First-principles data

[MACE-MPA-0 (machine-learned potential)] NaCl-type lanthanum monoarsenide, biaxial ε_∥ = -1%, (001) plane: min. optical phonon freq. at Γ (imag. as negative) = 115.6 cm-1
[GGA-PBE] orthorhombic Ti₂N₂O (Cmc2₁, no. 36), ε_[100] = -1%, uniaxial (remark: doubtful: the k-points may have missed a band edge, or a crossing of bands): electron effective mass m* = 0.94 m_0
[GGA-PBEsol] rhombohedral silver cobaltite (R3̄m, no. 166), ε_[0001] = -0.75%, uniaxial: mean ε_trans = 0.220 %
[LDA] GeSi2 (C2/m), +3.6% uniaxial strain along [100]: V/N = 20.7 Å³/atom